Calculations on sodium hexafluorotantalate [Fm-3m] with DFT-r2SCAN yield a ΔHf of -3.47 eV per atom. Calculations on zinc-blende GaAs [F-43m] with RPA@r2SCAN yield a ΔHf of -0.44 eV per atom. Experimentally, it has a formation enthalpy of -17 kcal/mol, or -0.369 eV/atom (298 K). With DFT-PBEsol, we obtain for In2B4As3Sb3 [P3m1] a ΔHf of 0.29 eV per atom. Calculations on NaMg2InSe3S [Cm] with DFT-HSE06 yield a ΔHf of -1.19 eV per atom. With MACE-MPA-0 (machine-learned potential), we obtain for Ag2ZnSiO4 [I-42m] a ΔHf of -1.52 eV per atom. With RPA@r2SCAN, we obtain for VSn [I4/mmm] a ΔHf of -0.08 eV per atom. Calculations on YSc5N6 [P-3m1] with BEEF-vdW yield a ΔHf of -1.84 eV per atom. Calculations on Hf2Nb2C3N [Pmmm] with DFT-r2SCAN yield a ΔHf of -1.14 eV per atom. With mBEEF, we obtain for LaAu2Al [R-3m] a ΔHf of -0.90 eV per atom. With DFT (LDA), we obtain for ordered Ga1.5Al0.5NP [R3m] (remark: doubtful: it includes the strain energy of another functional's geometry) a ΔHf of -0.41 eV per atom. Calculations on LiAlSiSe4 [I-4] with DFT-r2SCAN yield a ΔHf of -0.93 eV per atom. With vdW-DF2, we obtain for InSnCu4 [F-43m] (remark: doubtful: it includes the strain energy of another functional's geometry) a ΔHf of 0.23 eV per atom.